Within PBEsol, Ga3PAsBi (Imm2) is found to have a mass per unit volume of 5.937 g/cm3, a mean nearest-neighbour distance of 2.476 angstrom, a lattice parameter a of 4.094 angstrom, a unit cell dimension b of 4.094 angstrom, a c lattice constant of 17.49 angstrom and an average nearest-neighbor distance at the 4-coordinate Ga site of 2.517 angstrom.
Measurements on TaN (Fm-3m) find a density of 15.6 g/cm³ (δ, fcc) and a = 4.336 Å (δ, fcc). δ-TaN was studied in PBEsol, where its mass per unit volume equals 15.47 g/cm3, its mean nearest-neighbour distance equals 2.187 angstrom, its lattice parameter a equals 4.374 angstrom and its average nearest-neighbor distance at the 6-coordinate Ta site equals 2.187 angstrom.
Within PBEsol, Nb2TiMoS8 (niobium titanium molybdenum sulfide) (Cm) is found to have a mass per unit volume of 3.869 g/cm3, a mean nearest-neighbour distance of 2.318 angstrom, a lattice parameter a of 14.44 angstrom, a unit cell dimension b of 4.791 angstrom, a c lattice constant of 7.746 angstrom and an interaxial angle β in the conventional cell of 110.2 °.
Within r2SCAN, MnGaTe2I (P2/m) is found to have a mass per unit volume of 5.319 g/cm3, a mean nearest-neighbour distance of 2.790 angstrom, a lattice parameter a of 4.543 angstrom, a unit cell dimension b of 8.005 angstrom, a c lattice constant of 8.807 angstrom and an interaxial angle β in the conventional cell of 98.87 °.
AlSn2N (aluminum tin nitride) (P63/mmc) was studied in PBE, where its mass per unit volume equals 6.038 g/cm3, its mean nearest-neighbour distance equals 2.618 angstrom, its lattice parameter a equals 3.282 angstrom, its c lattice constant equals 16.42 angstrom and its average nearest-neighbor distance at the 12-coordinate Al site equals 3.250 angstrom.
Ba2CaSnH8 (barium calcium tin hydride) (P4mm) was studied in PBE+D3(BJ), where its mass per unit volume equals 4.212 g/cm3, its mean nearest-neighbour distance equals 2.245 angstrom, its lattice parameter a equals 4.238 angstrom, its c lattice constant equals 9.690 angstrom and its average nearest-neighbor distance at the 5-coordinate Ca site equals 2.219 angstrom.
Measurements on InSb (zincblende, F-43m) find a density of 5.74 g/cm³ (solid at the melting point). Within PBEsol, rock salt InSb (Fm-3m) is found to have a mass per unit volume of 7.147 g/cm3, a mean nearest-neighbour distance of 3.018 angstrom, a lattice parameter a of 6.036 angstrom and an average nearest-neighbor distance at the 6-coordinate Sb site of 3.018 angstrom.
Within PBE, Li6SbBi (P-6m2) is found to have a mass per unit volume of 3.779 g/cm3, a mean nearest-neighbour distance of 2.735 angstrom, a lattice parameter a of 4.736 angstrom, a c lattice constant of 8.424 angstrom and an avg. 1NN shell distance (Li site) of 3.001 angstrom.
intermetallic PdCoNi6 (P4/mmm) was studied in PBEsol, where its mass per unit volume equals 9.801 g/cm3, its mean nearest-neighbour distance equals 2.449 angstrom, its lattice parameter a equals 3.533 angstrom, its c lattice constant equals 7.023 angstrom and its average nearest-neighbor distance at the 12-coordinate Pd site equals 2.533 angstrom.
Within PBE, HfMoV2O8 (hafnium molybdenum vanadium oxide) (P2) is found to have a mass per unit volume of 5.649 g/cm3, a mean nearest-neighbour distance of 1.957 angstrom, a lattice parameter a of 5.475 angstrom, a unit cell dimension b of 5.478 angstrom, a c lattice constant of 5.641 angstrom and an interaxial angle β in the conventional cell of 118.8 °.
Within PBEsol, SnHfSe4 (tin hafnium selenide) (Cmmm) is found to have a mass per unit volume of 6.460 g/cm3, a mean nearest-neighbour distance of 2.635 angstrom, a lattice parameter a of 8.878 angstrom, a unit cell dimension b of 9.051 angstrom, a c lattice constant of 3.922 angstrom and an average nearest-neighbor distance at the 3-coordinate Se site of 2.664 angstrom.
TaSi (Cmmm) was studied in r2SCAN, where its mass per unit volume equals 11.14 g/cm3, its mean nearest-neighbour distance equals 2.585 angstrom, its lattice parameter a equals 3.551 angstrom, its unit cell dimension b equals 4.672 angstrom, its c lattice constant equals 3.757 angstrom and its average nearest-neighbor distance at the 12-coordinate Ta site equals 2.839 angstrom.